Zr3N (R-3c) / DFT-LDA / mean density of states in a window of roughly ±0.4 eV centred on EF 0.818 states/eV per atom
Ag3Au2Mg4 (P-3m1), Cd_Ag (14-fold site), 1 out of 12 / HSE (remark: doubtful) / mean density of states in a window of roughly ±0.4 eV centred on EF 0.229 states/eV per atom